DFT results

SevenNet-l3i5 (machine-learned potential) gives HfZrN2 (C2/m) a volume of 12.0 Å³/atom.